{"compound": "ScZrRh6", "space_group": "P63/mmc", "method": "r2SCAN", "average QTAIM atomic volume of Sc [Å^3]": 9.3, "average QTAIM atomic volume of Zr [Å^3]": 11.8, "average QTAIM atomic volume of Rh [Å^3]": 16.5}
{"compound": "tetragonal RhLa2CaSr", "space_group": "P4/mmm", "method": "r2SCAN", "average QTAIM atomic volume of Sr [Å^3]": 35.8, "average QTAIM atomic volume of Ca [Å^3]": 19.9, "average QTAIM atomic volume of La [Å^3]": 44.1, "average QTAIM atomic volume of Rh [Å^3]": 45.7}
{"compound": "hexagonal Ti4PN2S", "space_group": "P-6m2", "method": "r2SCAN", "average QTAIM atomic volume of Ti [Å^3]": 8.7, "average QTAIM atomic volume of P [Å^3]": 19.4, "average QTAIM atomic volume of N [Å^3]": 11.9, "average QTAIM atomic volume of S [Å^3]": 18.9}
{"compound": "trigonal Be8RhTa3", "space_group": "P3m1", "method": "r2SCAN", "average QTAIM atomic volume of Ta [Å^3]": 16.8, "average QTAIM atomic volume of Rh [Å^3]": 21.4, "average QTAIM atomic volume of Be [Å^3]": 7.3}
{"compound": "tetragonal ZnCeCs2O4", "space_group": "I-4", "method": "r2SCAN", "average QTAIM atomic volume of Cs [Å^3]": 33.5, "average QTAIM atomic volume of Ce [Å^3]": 19.3, "average QTAIM atomic volume of Zn [Å^3]": 11.6, "average QTAIM atomic volume of O [Å^3]": 17.8}
{"compound": "orthorhombic CrWV", "space_group": "Cmcm", "method": "r2SCAN", "average QTAIM atomic volume of V [Å^3]": 10.5, "average QTAIM atomic volume of W [Å^3]": 18.1, "average QTAIM atomic volume of Cr [Å^3]": 11.9}
{"compound": "monoclinic Al3YbLaO7", "space_group": "P21", "method": "r2SCAN", "average QTAIM atomic volume of La [Å^3]": 18.6, "average QTAIM atomic volume of Yb [Å^3]": 15.5, "average QTAIM atomic volume of Al [Å^3]": 3.5, "average QTAIM atomic volume of O [Å^3]": 16.1}
{"compound": "Sr3Au4Sn2", "space_group": "C2/m", "method": "r2SCAN", "average QTAIM atomic volume of Sr [Å^3]": 19.4, "average QTAIM atomic volume of Au [Å^3]": 31.0, "average QTAIM atomic volume of Sn [Å^3]": 27.7}
{"compound": "monoclinic Sc2LaNa3Te6", "space_group": "C2/m", "method": "r2SCAN+rVV10", "average QTAIM atomic volume of Na [Å^3]": 10.1, "average QTAIM atomic volume of La [Å^3]": 22.9, "average QTAIM atomic volume of Sc [Å^3]": 12.1, "average QTAIM atomic volume of Te [Å^3]": 47.8}
{"compound": "cubic Mg2Sc6CO", "space_group": "Fm-3m", "method": "r2SCAN", "average QTAIM atomic volume of Sc [Å^3]": 16.0, "average QTAIM atomic volume of Mg [Å^3]": 29.6, "average QTAIM atomic volume of C [Å^3]": 19.3, "average QTAIM atomic volume of O [Å^3]": 13.5}
{"compound": "hexagonal SnHgSr", "space_group": "P63mc", "method": "r2SCAN", "average QTAIM atomic volume of Sr [Å^3]": 20.4, "average QTAIM atomic volume of Hg [Å^3]": 32.5, "average QTAIM atomic volume of Sn [Å^3]": 35.1}
{"compound": "Ni3Tl2S2", "space_group": "R-3m", "method": "r2SCAN", "average QTAIM atomic volume of Ni [Å^3]": 11.8, "average QTAIM atomic volume of Tl [Å^3]": 22.3, "average QTAIM atomic volume of S [Å^3]": 20.3}
{"compound": "rhombohedral AgFr5Sb2", "space_group": "R-3m", "method": "r2SCAN+rVV10", "average QTAIM atomic volume of Fr [Å^3]": 45.4, "average QTAIM atomic volume of Ag [Å^3]": 33.2, "average QTAIM atomic volume of Sb [Å^3]": 57.9}
{"compound": "tetragonal MgAc2GeO6", "space_group": "P4/mmm", "method": "r2SCAN", "average QTAIM atomic volume of Mg [Å^3]": 4.3, "average QTAIM atomic volume of Ac [Å^3]": 19.8, "average QTAIM atomic volume of Ge [Å^3]": 5.9, "average QTAIM atomic volume of O [Å^3]": 12.2}
{"compound": "orthorhombic calcium monosilicide (CaSi)", "space_group": "Pnma", "method": "r2SCAN", "average QTAIM atomic volume of Ca [Å^3]": 15.1, "average QTAIM atomic volume of Si [Å^3]": 32.2}
{"compound": "Bi2MnIrO8", "space_group": "Cmmm", "method": "r2SCAN+U", "average QTAIM atomic volume of Bi [Å^3]": 14.5, "average QTAIM atomic volume of Mn [Å^3]": 8.9, "average QTAIM atomic volume of Ir [Å^3]": 12.0, "average QTAIM atomic volume of O [Å^3]": 12.8}